V4SiO10 (space group P42/m) / r2SCAN+U / compression modulus 271 GPa
Fe3IrPd2 (space group Cmmm) / r2SCAN meta-GGA / compression modulus 192 GPa